Computed values

- NbV₂Ga₂ (space group C2/m, no. 12): DFT (r2SCAN) reflectance (450 nm) 54 %, reflectance (550 nm) 54 %, reflectance (633 nm) 54 %, reflectance (650 nm) 54 %
- TiPt₉In₂ (space group P4/mmm, no. 123): DFT (r2SCAN) mean Bader basin volume (Ti) 8.7 Å³, mean Bader basin volume (Pt) 17.2 Å³, mean Bader basin volume (In) 12.8 Å³
- KPtO2 (space group Cmcm): r2SCAN shifted to the HSE06 gap onset of direct absorption at 10 per μm 1.68 eV, efficiency of an ideal solar cell 0.5 μm thick by direct absorption 29.1 %
- Mg4Pt7Ge6 (space group Im-3m): DFT (r2SCAN) quadrupole coupling size (Ge) 10.4 MHz, highest NQR line (Ge) 1.74 MHz
- K₆PbF₈ (space group R3̄, no. 148): DFT (r2SCAN) field gradient Vzz (K) 1.17 ×10²¹ V/m², field gradient's asymmetry (K) 0.08, quadrupole coupling size (K) 1.71 MHz, highest NQR line (K) 0.856 MHz, field gradient Vzz (Pb) -0.89 ×10²¹ V/m², field gradient's asymmetry (Pb) 0.00
- Mn₂TeO₆ (space group P4₂/mnm, no. 136): r2SCAN+U shifted to the HSE06 gap refractive index at 589 nm (across c) 2.72, refractive index at 589 nm (along c) 2.75
- lanthanum fluoride selenide (space group P6₃/mmc, no. 194): DFT (r2SCAN) field gradient Vzz (La) 13.0 ×10²¹ V/m², field gradient's asymmetry (La) 0.00, quadrupole coupling size (La) 65.0 MHz, highest NQR line (La) 13.9 MHz, field gradient Vzz (Se) 3.62 ×10²¹ V/m², field gradient's asymmetry (Se) 0.00
- Rb₅N₂I₄ (space group P2/m, no. 10): r2SCAN+rVV10 shifted to the HSE06 gap refractive index at 589 nm (along b) 1.73, refractive index at 589 nm (at 20° from a) 1.79, refractive index at 589 nm (at 18° from c) 1.81
- C₁₄H₆CoKN₂O₈ (space group I4₁/a, no. 88): r2SCAN+rVV10 nearest neighbours (C–H) 1.08 Å, nearest neighbours (C–O) 1.23 Å, nearest neighbours (C–N) 1.33 Å, nearest neighbours (Co–N) 1.83 Å, nearest neighbours (K–O) 2.65 Å
- CsK₂InCl₄ (space group P2/m, no. 10): r2SCAN + SOC valence spin splitting 0.00 meV, valence spin splitting coefficient α 0.00 eV Å, conduction spin splitting 0.00 meV, conduction spin splitting coefficient α 0.00 eV Å
- MnPd2Te2 (space group Ibam): DFT (r2SCAN) field gradient Vzz (Mn) 1.73 ×10²¹ V/m², field gradient's asymmetry (Mn) 0.33, quadrupole coupling size (Mn) 13.8 MHz, highest NQR line (Mn) 4.06 MHz, field gradient Vzz (Pd) -2.11 ×10²¹ V/m², field gradient's asymmetry (Pd) 0.04
- Ca₃Cu₄Sn₇ (space group C2/m, no. 12): DFT (r2SCAN) resistivity times mean free path along worst axis 30.7 ×10⁻¹⁶ Ω m²